DFT results

Compound & System & Functional & Remark & Result \\
\hline
Al(iPr-amd)(CH3)2 adsorbed on Cu(111) & iPr-amd: N,N'-diisopropylacetamidinate & r²SCAN+rVV10//rev-vdW-DF2 & the same calculation in rev-vdW-DF2 missed its lab check & adsorption energy (negative if bound) -1.23 eV; formation energy (against Al(s), CH4(g), NH3(g) and H2(g)) 6.42 eV \\
SiH$_2$I$_2$ on CH$_3$-passivated amorphous SiO$_2$ with 4.1 Si-bound CH$_3$ groups per square nanometre & non-dissociative adsorption, θ = 0.69 nm⁻² & HSE06-D3//r²SCAN+rVV10 & not checked against measurements; one small patch, and a learned potential made the glass & adsorption energy (negative if bound) -0.75 eV \\
HfF$_4$ at bare θ-TaN(0001) with Ta termination & non-dissociative adsorption, θ = 1.12 nm⁻² & rev-vdW-DF2 & the same calculation in r2SCAN+rVV10 missed its lab check; the surface is metastable, as it has a lower form; at best metastable, as a reacted form is lower in r2SCAN+rVV10 & adsorption energy (negative if bound) -1.76 eV \\
H2 adsorbed on bare C54-TiSi2(001) & coverage 0.64 per nm², intact & RPBE & not checked against measurements; the thin slab distorts; the surface is metastable, as it has a lower form & adsorption energy (negative if bound) -0.17 eV \\